Simulation summary

At the DFT (r2SCAN) level, Sb on C's site in C (Fd-3m) (net spin 0 μB at charge +1 and 1 μB at charge 0) (remark: one charge would lose its carrier to a band; the carrier changes its orbital on the way; depends on the cell's size; such barriers missed their lab check, and real ones can be far lower) shows a classical capture barrier from the configuration-coordinate curves (electron capture at charge +1) of 0.01 eV.
At the r²SCAN+rVV10 level, TeEt2 adsorbed on α-cristobalite SiO2(101) with 4.9 single silanols per nm² (coverage 0.61 per nm², intact) (remark: this method missed its lab check) shows an adsorption energy (negative if bound) of -0.73 eV.
At the transition-state theory on r²SCAN+rVV10 level, the reaction SiH2Cl* → SiHCl* + H* (decomposition of an adsorbed fragment; the group's H moves to a surface Si atom that is three or more bonds from its site, and its Si atom bonds to a surface Si atom that is two bonds from its site) at the two atoms of one dimer (Si-SiH2Cl and Si-Cl) on otherwise clean Si(001)-2×1, with one P atom in the nearest like top site that isn't bonded to the site (2.36 nm² cell) (remark: this method missed its lab check on barriers; a bare dimer is flat rather than buckled in some state; a lower path may exist; its electronic state is in doubt) shows a log10 of the rate constant of crossing the barrier in s⁻¹ (400 °C) of 6.7, a log10 of the rate constant of crossing the barrier in s⁻¹ (600 °C) of 8.1, a log10 of the rate constant of crossing the barrier in s⁻¹ (800 °C) of 9.0 and a log10 of the rate constant of crossing the barrier in s⁻¹ (1000 °C) of 9.6.
At the r²SCAN+rVV10 level, a short-circuited SrRuO3/PbTiO3/SrRuO3 (001) capacitor with a tetragonal P4mm film and SrO-terminated electrodes (17 cation planes thick, ending in TiO2, cubic perovskite SrRuO3 strained to fit the film, abrupt single-domain model, with Zr in place of all the outermost cations at its top interface, polarized away from the top interface) (remark: not checked against measurements; carriers spilled into the film in r2SCAN+rVV10, so barriers and fields reflect a pinned band edge, not the interface) shows an out-of-plane polarization in the film's middle as a share of the bulk's of 74 %.
According to B2GP-PLYP-D3(BJ)//ωB97X-D3(BJ), the gas-phase dissociation AlMe2(CH2SiMe3) → AlMe2 + CH2SiMe3 (remark: not checked against measurements) has a bond dissociation energy at 0 K of 3.56 eV.
According to r²SCAN ΔSCF, an O atom (neighbours In at 2.14 Å (which has 5 O), In at 2.18 Å (6 O), In at 2.29 Å (4 O), In at 2.34 Å (6 O); 2.76 Å from the defect) at an O vacancy (charge 0; the missing O was bonded to 3 In; nearest metals In at 1.7 Å, In at 2.0 Å, In at 2.1 Å, In at 3.7 Å and In at 3.7 Å) in amorphous In-Ga oxide (In:Ga = 3:1) (remark: not checked against measurements; a learned potential made the glass; the structure isn't a minimum in HSE06; it may ionize in a larger cell) has a core-level O 1s binding-energy shift (relative to its element's mean in the defect-free film) of -0.06 eV.
At the binary-encounter-Bethe (BEB) theory on Hartree-Fock orbitals with an ωB97M-V threshold level, gaseous HfCl3(OAc) (name: (acetato)trichlorohafnium) (remark: not checked against measurements; Hartree-Fock's electronic state may differ from DFT's) shows a total electron-impact ionization cross section at 100 eV of 18.1 Å², a total electron-impact ionization cross section at 200 eV of 14.7 Å², a total electron-impact ionization cross section at 500 eV of 8.78 Å² and a total electron-impact ionization cross section at 1000 eV of 5.36 Å².
According to transition-state theory on optB88-vdW//r²SCAN+rVV10, the reaction O-H* + MoO2Cl2 → O-MoO2Cl* + HCl on a-Ta2O5 (4.7 OH/nm²) (1.27 nm² cell, gas at 10 Pa) (remark: r2SCAN+rVV10 missed its lab check on sticking probabilities; a higher saddle may lie on the way; a lower path may exist; a proton moves first, over the path's highest saddle; includes a surface proton's move; one patch of a glass that a learned potential made; other bonds change too; the slab has a lower form; with estimated vibrations) has a log10 of the net rate per site in s⁻¹, ignoring competing reactions (150 °C) of 4.3, a log10 of the net rate per site in s⁻¹, ignoring competing reactions (250 °C) of 4.2, a log10 of the net rate per site in s⁻¹, ignoring competing reactions (350 °C) of 4.2 and a log10 of the net rate per site in s⁻¹, ignoring competing reactions (450 °C) of 4.1.
According to DFT (r2SCAN), a Ga atom (bonded to 4 O; 3.81 Å from the defect) at interstitial H (charge -1; as a hydroxyl; nearest metals Zn at 2.5 Å, Zn at 2.5 Å, Zn at 2.6 Å, Zn at 2.6 Å and Zn at 3.1 Å) in amorphous Ga-Zn oxide (Ga:Zn = 1:5) (remark: not checked against measurements; a learned potential made the glass; metals trap two of the electrons, and in HSE06 such forms are almost never as stable as charge +1; includes a lasting rearrangement of the glass; without the cell's charged background, about 0.2 eV higher per unit of positive charge; with the core hole its sign may differ) has an initial-state Ga 1s binding-energy shift (relative to its element's mean in the defect-free film) of 0.21 eV and an initial-state Ga 1s binding-energy shift (relative to the same atom without the defect) of 0.22 eV.
According to hybrid DFT (HSE06), In on Si's site in diamond cubic Si (Fd-3m) (in its lowest form at each charge) has a change in formation energy at a hydrostatic volume change of -1.5% (charge 0) of 111 meV, a change in formation energy at a hydrostatic volume change of +1.5% (charge 0) of -109 meV, a change in formation energy at -2% biaxial strain in the (001) plane in the most favourable orientation (charge 0) of 104 meV, a change in formation energy at +2% biaxial strain in the (001) plane in the most favourable orientation (charge 0) of -262 meV, a change in formation energy at -1% strain under uniaxial stress along [110] in the most favourable orientation (charge 0) of -8 meV and a change in formation energy at +1% strain under uniaxial stress along [110] in the most favourable orientation (charge 0) of -68 meV.
According to ωB97M-V/SMD//B3LYP-D4, aqueous-phase Si–N bond rupture by H3PO4 at a corner SiF-NH linkage (silicon nitride modelled as a Si4(NH)6 cage with H on its other corners) (3 further explicit waters, etchant at 1 mol/L, associative path) (remark: this method missed its lab check; ωB97M-V's Si-N barriers are far below those from measured etch rates) has a gas-phase electronic part of the Gibbs energy barrier at 25 °C of -12.6 kJ/mol, a continuum solvation part of the Gibbs energy barrier at 25 °C of -28.1 kJ/mol, a zero-point part of the Gibbs energy barrier at 25 °C of 10.3 kJ/mol, a thermal enthalpy part of the Gibbs energy barrier at 25 °C of 1.4 kJ/mol and an entropic (-TΔS) part of the Gibbs energy barrier at 25 °C of 53.9 kJ/mol.
At the rev-vdW-DF2//r²SCAN+rVV10 level, the reaction [C5H7O2]* + Mo(NtBu)2(NMe2)2 → NMe2* + [C5H7O2]Mo(NtBu)2(NMe2) (Mo(NtBu)2(NMe2)2 = bis(tert-butylimido)bis(dimethylamido)molybdenum) at a full inhibitor layer of acetylacetone (enol) (bound by Hacac + NH2* → C5H7O2* + NH3; 3.4 per nm²) on amorphous Si3N4 with 4.3 NH2 and 4.3 NH per nm² (1.16 nm² cell) (remark: not checked against measurements; from a constrained structure, not a true saddle; its edge-sharing tetrahedra may be unusually reactive; one patch of a glass that a learned potential made; the slab has a lower form) shows a transition-state energy (relative to the separated reactants) of 4.92 eV.
According to non-spin-polarized r²SCAN+rVV10//rev-vdW-DF2 in VASP, the reaction cyclo[CH2CH2CH2CH2CH2CH2]* → cyclo[CH2CH2CH2CH2CH2CH]* + H* on Mo(321) (remark: the same calculation in rev-vdW-DF2 missed its lab check; these minima needn't be the lowest) has a forward barrier from the local minimum just before the transition state of 0.417 eV and a reverse barrier from the local minimum just after the transition state of 0.660 eV.
According to DFT (r2SCAN), aluminum-doped wurtzite Zn0.67Mg0.33O (4.17% of the cation sites) with 2.08% compensating cation vacancies (stress-free, one quasi-random Zn29Mg16Al2O48 cell, single domain) (remark: not checked against measurements) has an elastic constant C11 of 200 GPa, an elastic constant C12 of 113 GPa, an elastic constant C13 of 99 GPa, an elastic constant C33 of 183 GPa and an elastic constant C44 of 43 GPa.
According to ωB97M-V without VV10//ωB97X-D3(BJ), gaseous Ir(PF3)4 (name: tetrakis(trifluorophosphine)iridium) (remark: not checked against measurements) has a mean static electronic polarizability of 20.0 Å³.
At the r²SCAN with half a core hole level, an O atom (neighbours Ga at 1.84 Å (which has 4 O), Zn at 1.95 Å (4 O), Ga at 1.98 Å (5 O)) in amorphous In-Ga-Zn oxide (In:Ga:Zn = 1:2:1) (defect-free, quenched sample 4, 1 eV broadening, energy scale calibrated to ZnO's measured peak) (remark: such values missed their lab check; a learned potential made the glass) shows a peak energy of the O K-edge absorption (5th of 5 peaks) of 546.1 eV.